Ti2ZrNbGe2Si6 (C222) (under biaxial strain of -1.6% in the (010) plane) was studied in PET-OMat-S (machine-learned potential), where its energy relative to the unstrained cell equals 6.965 meV/atom and its mean in-plane stress, positive in tension equals -4.676 GPa. Within MACE-MPA-0 (machine-learned potential), CoPdB (Ima2) (remark: without LO-TO splitting) is found to have a highest zone-center phonon of 417 cm-1.